Computed values

[r²SCAN+rVV10] initially clean InP(110) after adsorption of 2.7 N atoms per nm², removal of one surface atom as In(g), 1.47 nm² cell (remark: not checked against measurements; a rebuilt layer, which a real surface needn't reach; an upper bound): removal energy at the easiest site found, with any ligands taken from the surface = 3.96 eV